Crystal; Symmetry; System; Method; Remark; Result
rutile O₂Ti; -; Ga_Ti-Ga_Ti pair, charge -1, spin 1/2, about C2 symmetry, nucleus: Ti with 6 O at 1.82 to 2.16 Å, 2.16 Å from the atom with the most spin; HSE06; this charge is never the stable one; "p-orbital spin population in the atom's PAW sphere -0.003 electrons; integrated d spin density inside the atomic PAW sphere -0.017 electrons"
extra Ge atom in amorphous sp²-bonded BN; -; charge 0, mean over cells; DD-PBE0 on r2SCAN geometries; "not checked against measurements; the glass is a bond-switching model; the guest binds to a flaw of the glass in some cells; a lower path may be missing; the glass settles at the lowest site, which raises the barrier; may be too low, as a lower state was found"; migration barrier over 10 Å from the lowest-energy site 3.91 eV
TaN; P-6m2; In migration by the vacancy mechanism, on N's site, paired with a vacancy of N; RPBE on r2SCAN geometries; "not checked against measurements; a structure wasn't relaxed in its final electronic state; activation energies built on it missed their lab check"; "migration barrier within the (001) plane 3.80 eV; upper bound on the barrier to 3D long-range migration, Em 4.66 eV; highest transition-state energy among the impurity hops, referenced to the ground-state impurity–vacancy complex 2.36 eV"
In-Ga-Zn oxide (amorphous, 1:1:2 metal atomic ratio); -; "O atom (bonded to 1 Ga and 2 Zn; to 1 In, 1 Ga and 2 Zn without the defect; 2.80 Å from the defect) at an O vacancy (charge 0; the missing O was bonded to 1 In and 2 Zn; nearest metals Zn at 1.9 Å, Zn at 2.0 Å, Ga at 2.7 Å, In at 2.7 Å and Zn at 3.5 Å)"; r2SCAN; "such values missed their lab check; a learned potential made the glass"; "¹⁷O C_Q 3.80 MHz; quadrupolar asymmetry 0.66"
4H-CSi; -; H interstitial next to substitutional vanadium on the Si site, on the hexagonal site of Si, net spin 2 μB at charge 0 and 1 μB at charge -1, in a metastable form at charge 0; HISS; "a lower electronic state was found; other motions may carry the capture; the carrier moves to other atoms on the way, and a lower barrier may exist; one vibration describes it poorly; such barriers missed their lab check, and real ones can be far lower"; activation barrier for capture of a hole at charge -1, Marcus model 0.09 eV
Pca2₁ HfO₂ with Sr on 3.12% and Ta on 6.25% of the cation sites; -; stress-free, one quasi-random Hf29Ta2SrO64 cell; r2SCAN; not checked against measurements; "unit-cell edge length a 5.258 Å; b-axis lattice parameter 5.039 Å; c-axis length 5.071 Å"
CuAl; C2/m; randomly placed Cl atoms on Cu sites, 6.0 per 100 lattice sites, or 12% of the Cu sites; PBEsol; the lattice partly rebuilt itself on relaxing; "typical nearest-neighbor distance d(Cl–Cl) 3.93 Å; typical separation of Cl from its nearest Cu neighbour 2.82 Å; typical separation of Cl from its nearest Al neighbour 2.31 Å; typical nearest-neighbor distance d(Cu–Cu) 2.53 Å; typical separation of Cu from its nearest Al neighbour 2.45 Å; typical nearest-neighbor distance d(Al–Al) 2.75 Å"
GaN; -; V_Ga-B_Ga pair, charge -2, C1 symmetry, local vibrational mode: the 4th highest of 5 found about its light atoms, in a phonon gap; r2SCAN; "its lab check passed, but had no case like this; the defect has a further local mode, which wasn't calculated"; Δω_harm (¹¹B→¹⁰B at defect B) 4.5 cm⁻¹
gaseous SiMe2(OEt); -; name: ethoxodimethylsilicon; binary-encounter-Bethe (BEB) theory on Hartree-Fock orbitals with an ωB97M-V threshold; this method missed its lab check; maximum of the total ionization cross section σ_ion(E) for electron collisions 15.8 Å²
In-Ga-Zn oxide (amorphous, 5:1:6 metal atomic ratio); -; "O atom (bonded to 2 In and 2 Zn; 3.03 Å from the defect) at an O vacancy (charge 0; the missing O was bonded to 4 Zn; nearest metals Zn at 1.5 Å, Zn at 1.6 Å, Zn at 1.7 Å, Zn at 2.9 Å and Zn at 3.2 Å)"; r2SCAN; "such values missed their lab check; a learned potential made the glass"; "¹⁷O C_Q 3.84 MHz; quadrupolar asymmetry 0.69"
ferroelectric LiNbO₃; R3c; Feᵢ center; r2SCAN with HSE06 band edges; "a lower state may be missing; a charge may not be stable; a further charge may be stable"; q_min (lowest stable charge state) -2 e
dissociation of adsorbed Ni(CH₂CHCH₂)₂ into adsorbed Ni(CH₂CHCH₂) and CH₂CHCH₂ on the Si-terminated NiSi₂(111) surface precovered with 15.6 silicon atoms per nm²; -; 1.15 nm² cell; rev-vdW-DF2; -; "dTS(Ni-C), breaking bond 2.71 Å; magnitude of the imaginary vibrational wavenumber at the saddle point, slab kept rigid 50 cm⁻¹; net adsorbate charge at the transition state from Bader analysis -1.46 e; change in forward activation energy on including zero-point energy -0.02 eV"